PBEsol on HSE06 geometries predicts that a nearest-neighbor Si_Zr–Si_Zr pair in monoclinic zirconium oxide (charge -1, spin 1/2, about C1 symmetry, nucleus: Zr with 7 O at 2.02 to 2.29 Å, 3.26 Å from the atom with the most spin) (remark: hardly checked against measurements for such a metal; this charge is never the stable one; much of the isotropic part may be the PAW potential's error; the isotropic part is numerically unsure by about 3 MHz; the orbital term is left out, and may be large; the isotropic part lacks core polarization) has an isotropic ⁹¹Zr hyperfine coupling a of 14.4 MHz.
r²SCAN on HSE06 geometries gives Al on Hf's site next to interstitial H in HfZrO4 [Pc] (polar orthorhombic phase, Hf and Zr in alternate (001) planes, charge -1, spin 1/2, about C1 symmetry, nucleus: Zr with 7 O at 2.04 to 2.31 Å, 3.55 Å from the atom with the most spin) (remark: hardly checked against measurements for such a metal; this charge is never the stable one; much of the isotropic part may be the PAW potential's error; the isotropic part is numerically unsure by about 3 MHz; the orbital term is left out, and may be large; the isotropic part lacks core polarization; in a test radical the isotropic part was over 25% off the all-electron value) an isotropic ⁹¹Zr hyperfine coupling a of -5.57 MHz.